DFT results

* SrHf2N3 in Immm, neutral Sr vacancy, 30-atom cell: r²SCAN mean outward displacement of first-shell atoms from the defect site 0.122 Å, largest atomic shift in the host crystal 0.208 Å
* orthorhombic GaAu2Sr5 in Fmmm, neutral missing Sr atom (4-fold site), 32-atom supercell: r²SCAN mean outward displacement of first-shell atoms from the defect site 0.170 Å, largest atomic shift in the host crystal 0.241 Å
* tetragonal NbNiO4 in I41md, neutral missing O atom (next to 1 Nb and 2 Ni), 36-atom supercell: r²SCAN mean outward displacement of first-shell atoms from the defect site 0.234 Å, largest atomic shift in the host crystal 0.436 Å
* SnGe15 in R3m, neutral Ge vacancy (site 5 of 15), 48-atom cell: r²SCAN mean outward displacement of first-shell atoms from the defect site -0.320 Å, largest atomic shift in the host crystal 0.374 Å
* LaFe in P63/mmc, neutral Fe vacancy (site 2 of 2), 32-atom cell: GGA-PBEsol mean outward displacement of first-shell atoms from the defect site -0.110 Å, largest atomic shift in the host crystal 0.110 Å
* Sc4InGa3N8 in P3m1, neutral N vacancy (site 8 of 8), 48-atom cell: r²SCAN mean outward displacement of first-shell atoms from the defect site -0.076 Å, largest atomic shift in the host crystal 0.242 Å
* monoclinic Rb2Po3 in Cc, neutral missing Rb atom (site 2 of 2), 30-atom supercell: GGA-PBEsol mean outward displacement of first-shell atoms from the defect site 0.011 Å, largest atomic shift in the host crystal 0.448 Å
* tetragonal Cs2BrClF2 in I4mm, neutral missing F atom (next to 1 Cl and 5 Cs), 30-atom supercell: r²SCAN mean outward displacement of first-shell atoms from the defect site -0.063 Å, largest atomic shift in the host crystal 1.198 Å
* hexagonal Zn3Ni2Zr in P6/mmm, neutral Zr on the Zn site, 36-atom supercell: r²SCAN (remark: doubtful: the cell, or its vacuum, may be too small for this result) mean outward displacement of first-shell atoms from the defect site 0.058 Å, largest atomic shift in the host crystal 0.801 Å
* orthorhombic BaTeSe in Imm2, neutral missing Ba atom (next to 3 Se and 4 Te), 36-atom supercell: r²SCAN mean outward displacement of first-shell atoms from the defect site 0.053 Å, largest atomic shift in the host crystal 0.324 Å
* rhombohedral GaIn7As5Sb3 in R3m, neutral Ga on the In site (site 1 of 7), 48-atom supercell: r²SCAN mean outward displacement of first-shell atoms from the defect site -0.138 Å, largest atomic shift in the host crystal 0.156 Å
* monoclinic Sn2Zn2P3Sb in C2, neutral missing Zn atom, 32-atom supercell: r²SCAN mean outward displacement of first-shell atoms from the defect site -0.474 Å, largest atomic shift in the host crystal 1.956 Å
* CoHfF6 in Fm-3m, neutral Co vacancy, 32-atom cell: r²SCAN mean outward displacement of first-shell atoms from the defect site 0.092 Å, largest atomic shift in the host crystal 0.092 Å
* InGa3AlN5 in R3m, neutral Ga vacancy (site 1 of 3), 40-atom cell: r²SCAN mean outward displacement of first-shell atoms from the defect site 0.217 Å, largest atomic shift in the host crystal 0.247 Å
* monoclinic In3Sc4YN8 in C2/m, neutral missing N atom (next to 1 In and 5 Sc), 32-atom supercell: r²SCAN mean outward displacement of first-shell atoms from the defect site 0.055 Å, largest atomic shift in the host crystal 0.230 Å
* triclinic Ga3In4As2Sb5 in P1, neutral Sb on the Ga site (next to 3 As and 3 Sb), 28-atom supercell: GGA-PBEsol mean outward displacement of first-shell atoms from the defect site 0.129 Å, largest atomic shift in the host crystal 0.231 Å
* triclinic Bi2MnTe4 in P-1, neutral Bi on the Te site (site 3 of 4), 28-atom supercell: r²SCAN (remark: not the ground state) mean outward displacement of first-shell atoms from the defect site 0.000 Å, largest atomic shift in the host crystal 0.168 Å
* trigonal PtZrS3Te in P3m1, neutral missing Te atom, 24-atom supercell: r2SCAN+rVV10 mean outward displacement of first-shell atoms from the defect site 0.012 Å, largest atomic shift in the host crystal 0.138 Å
* monoclinic Sn3Al2Zn3N8 in Pm, neutral missing Al atom (site 2 of 2), 32-atom supercell: r²SCAN mean outward displacement of first-shell atoms from the defect site 0.373 Å, largest atomic shift in the host crystal 0.644 Å
* rhombohedral AlIn5As6 in R3, neutral missing As atom (site 4 of 4), 48-atom supercell: r²SCAN mean outward displacement of first-shell atoms from the defect site -0.125 Å, largest atomic shift in the host crystal 0.718 Å
* trigonal Hf4SSe7 in P3m1, neutral missing Se atom (site 4 of 7), 36-atom supercell: r2SCAN+D3(BJ) mean outward displacement of first-shell atoms from the defect site 0.336 Å, largest atomic shift in the host crystal 0.358 Å
* monoclinic BiLuO4 in C2/c, neutral missing Lu atom, 24-atom supercell: HSE mean outward displacement of first-shell atoms from the defect site 0.260 Å, largest atomic shift in the host crystal 0.606 Å
* tetragonal Ru6Nb3Ta2Ti in I4mm, neutral missing Ta atom (next to 1 Nb, 8 Ru, 4 Ta and 1 Ti), 24-atom supercell: r²SCAN mean outward displacement of first-shell atoms from the defect site -0.007 Å, largest atomic shift in the host crystal 0.133 Å
* monoclinic Ge2SiC in Pm, neutral missing C atom (site 1 of 3), 24-atom supercell: r²SCAN mean outward displacement of first-shell atoms from the defect site -0.131 Å, largest atomic shift in the host crystal 0.396 Å
* orthorhombic Cd8STe7 in Amm2, neutral S on the Te site (site 2 of 4), 32-atom supercell: r²SCAN mean outward displacement of first-shell atoms from the defect site -0.210 Å, largest atomic shift in the host crystal 0.221 Å
* hexagonal lithium peroxide in P-6m2, neutral missing Li atom (site 2 of 2), 48-atom supercell: r²SCAN mean outward displacement of first-shell atoms from the defect site 0.092 Å, largest atomic shift in the host crystal 0.120 Å
* monoclinic Pt3SSe3Te2 in Cm, neutral Se on the Te site (site 1 of 2), 27-atom supercell: r2SCAN+D3(BJ) mean outward displacement of first-shell atoms from the defect site -0.007 Å, largest atomic shift in the host crystal 0.056 Å
* monoclinic CrWNbN3 in Cm, neutral missing Cr atom, 24-atom supercell: GGA-PBEsol mean outward displacement of first-shell atoms from the defect site 0.067 Å, largest atomic shift in the host crystal 0.141 Å
* BaCuP2O7 in P-1, neutral O vacancy (site 4 of 7), 44-atom cell: HSE mean outward displacement of first-shell atoms from the defect site -0.249 Å, largest atomic shift in the host crystal 0.792 Å
* trigonal BiSnIn in P3m1, neutral missing Bi atom, 27-atom supercell: GGA-PBEsol mean outward displacement of first-shell atoms from the defect site -0.090 Å, largest atomic shift in the host crystal 0.192 Å
* hexagonal AuSrSi in P63/mmc, neutral missing Si atom, 24-atom supercell: r²SCAN mean outward displacement of first-shell atoms from the defect site 0.157 Å, largest atomic shift in the host crystal 0.157 Å
* Y4Rh3Bi8 in P-4m2, neutral Y-on-Rh antisite (site 2 of 3), 30-atom cell: r²SCAN mean outward displacement of first-shell atoms from the defect site 0.133 Å, largest atomic shift in the host crystal 0.243 Å